PtNi<sub>3</sub>Ge<sub>2</sub>Si<sub>2</sub> (space group P4mm), (001)-plane biaxial strain: -3%, cell clamped out of plane | PBE | electronic density of states near the Fermi level (within about 0.2 eV): 0.312 states/eV per atom | ΔE vs. the undeformed cell: 27.33 meV atom⁻¹ | mean in-plane stress (negative in compression): -11.60 GPa
tin monoselenide, two-dimensional crystal | PBE | electron affinity (EA): 3.4 eV
MgV<sub>2</sub>O<sub>4</sub> (space group I4<sub>1</sub>/amd), (001)-plane biaxial strain: +1%, cell clamped out of plane | PBEsol | net magnetic moment μ: 0.0 μB/atom
silicon dioxide (space group Ama2) | GLLB-SC | CBM effective mass: 0.60 m_e [lab value: SiO2 (amorphous): electron mass = 0.5 m_e (film, tunnelling effective mass, thermally grown thin oxide, Fowler-Nordheim tunnelling)]
La2MnVO6 (space group P21/c) | r²SCAN | net magnetic moment μ: 0.6 μB/atom
ordered Mg<sub>0.25</sub>Hg<sub>0.75</sub>S<sub>0.5</sub>Se<sub>0.5</sub> (space group P3m1) | LDA | calculated electronic band gap: 0.0 eV
Ga2SeS (space group P63mc), -1% uniaxial strain along [1-100] | mBJ | directionally averaged hole effective mass (harmonic mean): 0.487 m_e
Sc<sub>3</sub>CoBC<sub>3</sub> (space group Cm), +1.5% axial strain along [100] at fixed cross-section | PBE | electronic density of states near the Fermi level (within about 0.2 eV): 0.432 states/eV per atom | ΔE vs. the undeformed cell: 2.189 meV atom⁻¹ | uniaxial stress (tension positive): 4.288 GPa
manganese silicon nitride (space group Pna2<sub>1</sub>), (001)-plane biaxial strain: +3.6%, cell clamped out of plane | SevenNet-0 (machine-learned potential) | ΔE vs. the undeformed cell: 35.47 meV atom⁻¹ | mean in-plane stress (negative in compression): 13.21 GPa
CaMgZr2P4 (space group P4/mmm) | PBE | incompressibility: 95 GPa
titanium trialuminide (space group P4/mmm) | PBEsol | lowest optical phonon frequency at Γ (imaginary shown as negative): 104.0 cm-1
ordered KSnAs<sub>0.5</sub>Sb<sub>0.5</sub> (space group P3m1), [1-100] axis strained uniaxially by -2% | PET-OMAD-S+D3(BJ) (machine-learned potential) | average volume per atom: 31 Å³ per atom